Simulation summary

According to r2SCAN meta-GGA, a neutral vacancy on the oxygen sublattice (V$_\text{O}$) in quadruple perovskite LaCu$_{3}$Fe$_{4}$O$_{12}$ (O-rich growth conditions) has a defect formation enthalpy ΔH$_{f}$ of 2.15 eV.
At the r²SCAN+rVV10 level, B7 F56 Ga1 Sn16 in Cm, #8 shows a ΔE$_{f}$ of -2.71 eV per atom.
At the r2SCAN meta-GGA level, B24 Ca12 O72 Sn1 Ti11 in P$\bar{1}$, #2 shows an atomic volume of 10.5 Å^3/atom.
At the r²SCAN+rVV10 level, GeCN$_{3}$H$_{6}$I$_{3}$ in P2$_{1}$/c, #14 shows a magnetic moment per atom of 0.00 μ_B/atom.
According to HSE06 hybrid DFT, Ca$_{3}$SnSe$_{4}$ (calcium tin selenide) in Pm$\bar{3}$m, #221 has a calculated E$_{g}$^dir of 0.32 eV.
At the r2SCAN meta-GGA level, Co$_{2}$AlSi (cobalt aluminum silicide) in Fm$\bar{3}$m, #225 shows a ΔE$_{f}$ of -0.52 eV per atom.
According to HSE06 hybrid DFT, BiInTe (bismuth indium telluride) in Pbam, #55 has a calculated bandgap energy of 0.75 eV.
According to the study of a defect in HSE06 (with r²SCAN's lattice and size correction), fluorine substituting for oxygen (F$_\text{O}$) in Zr$_{5}$Ti$_{7}$O$_{24}$ (zirconium titanium oxide) in Pc, #7 has a HSE06 ionization energy of the deepest defect level, measured from the nearer band edge of 0.75 eV and a dopant donor ionisation energy from the conduction-band edge calculated with HSE06 of 0.75 eV.
At the r²SCAN+rVV10 level, As1 S2 in C2, #5 shows an atomic volume of 23.5 Å^3/atom.
According to r2SCAN meta-GGA, a (1 0 $\bar{1}$)-oriented C8 Hf15 N8 Pt1 surface in P1, #1 has a surface formation energy of 2.31 J m-2.
At the r2SCAN meta-GGA level, Ba1 Sb2 Se4 in P2$_{1}$/c, #14 shows a K$_{0}$ of 25 GPa.
According to r2SCAN meta-GGA, Hg1 In1 P1 Se1 in R3m, #160 has an atomic volume of 27.4 Å^3/atom.
At the r2SCAN meta-GGA level, Al8 C5 N1 in R$\bar{3}$m, #166 shows a volumetric mass density of 2.98 g/cm3, a formation energy with respect to competing phases of 207 meV atom⁻¹, a cohesive energy E$_{c}$ of 5.32 eV per atom and a DOS(E$_{F}$) of 0.11 per eV per atom.
At the r2SCAN meta-GGA level, the (0 1 0) face of CaLaGe$_{3}$ (calcium lanthanum germanide) in Cmcm, #63 shows a workfunction of 2.33 eV.
According to r2SCAN meta-GGA, Cd2TiO4 in Fd-3m has a ΔE$_{f}$ of -2.14 eV per atom.
At the r2SCAN meta-GGA level, the (310) surface of Hf4NbN4 in I4/m shows an E$_{ad}$ (intact NH$_{3}$, r2SCAN) of -0.98 eV.
According to r²SCAN+rVV10, Cu2SnTe3 in Cc has a K$_{0}$ of 54 GPa.
At the the study of doping limits (r²SCAN, against HSE06's band edges) level, CaY$_{2}$S$_{4}$ (calcium yttrium sulfide) in Pnma, #62 shows an n-type Fermi-level limit below E$_{C}$ of -0.54 eV and a p-type pinning energy relative to the VBM of 1.10 eV.
At the r2SCAN meta-GGA level, intermetallic Hf$_{4}$Pt$_{2}$In$_{5}$ in P2/m, #10 shows an atomic volume of 21.1 Å^3/atom.
According to r²SCAN+rVV10, intermetallic YTi$_{2}$Ga$_{4}$ in I4/mmm, #139 has a magnetic moment per atom of 0.00 μ_B/atom.
According to a search for surface states (r²SCAN+rVV10), Ag2 Cd1 Ge1 Se3 Te1 in P1, #1 (remark: may differ on a face or cut of like energy; a learned potential puts a cut that couldn't be used 0.09 J/m² lower) has a surface band gap (semilocal DFT) of 0.38 eV.
At the GW (G0W0@HSE06) level, Ag1 Ge1 P3 Si1 in Cm, #8 (start: HSE06) shows a calculated bandgap energy of 0.50 eV.
According to r2SCAN meta-GGA, B1 C1 Ni1 Y1 in P4/nmm, #129 has an elongation of the Wulff polyhedron of 1, a flatness of the equilibrium crystal shape of 1.097, a weighted surface energy of the Wulff shape of 1.55 J m-2, a 5 nm particle formation energy of -0.445 eV per atom and a sphericity of the equilibrium crystal shape of 0.88.
At the the study of a defect in DD-RSH-CAM (with r²SCAN+rVV10's lattice and size correction) level, a hydrogen interstitial defect (H$_\text{i}$) in cubic Na$_{2}$S shows an acceptor charge transition level (CTL) of the defect above E$_{V}$ in DD-RSH-CAM of 3.42 eV, a min(E$_{T}$ − E$_{V}$, E$_{C}$ − E$_{T}$) for the deepest defect level in DD-RSH-CAM of 1.57 eV, a DD-RSH-CAM donor level of H$_{i}$ below the conduction band minimum of 1.57 eV and a DD-RSH-CAM formation energy of H_i⁺ at the VBM referenced to H$_{2}$ gas of -1.33 eV.
At the r2SCAN meta-GGA level, the (102) surface of DyNi4As3 in P4/mmm (remark: on (102), nearest to Ni) shows a DFT-r2SCAN energy of side-by-side CH$_{4}$ dissociation products of 1.27 eV.
At the HSE06 hybrid DFT level, Ba1 O4 S1 in Pnma, #62 shows a calculated E$_{g}$^dir of 8.13 eV, a bandgap calculated with spin–orbit coupling (SOC) of 8.06 eV, a volumetric mass density of 4.39 g/cm3 and a formation energy with respect to competing phases of -153 meV atom⁻¹. Measurements on it find a density of 4.5 g/cm³ (rhombic).
At the r2SCAN meta-GGA level, intermetallic Ca$_{4}$Al$_{15}$ in R$\bar{3}$m, #166 shows a magnetic moment per atom of 0.00 μ_B/atom.
According to r2SCAN meta-GGA, Ca7MgZr12O32 in Cm (no spin) has a ΔE$_{f}$ of -3.53 eV per atom.
At the HSE06 hybrid DFT level, wurtzite-derived Mg$_{2}$PN$_{3}$ shows a calculated E$_{g}$^dir of 5.80 eV.
At the r²SCAN+rVV10 level, the (1 0 2) face of Cu$_{3}$AlSe$_{4}$ (copper aluminum selenide) in I$\bar{4}$2m, #121 shows a workfunction of 5.67 eV.
According to r2SCAN meta-GGA, a neutral N vacancy in Sc2HfN3 in Immm has a change in total supercell magnetisation on introducing a vacancy of 0.00 μ_B.
According to r²SCAN+rVV10, In1 N4 P1 Zn2 in Pc, #7 has an elastic shear modulus of 86 GPa and an elastic modulus (E) of 223 GPa.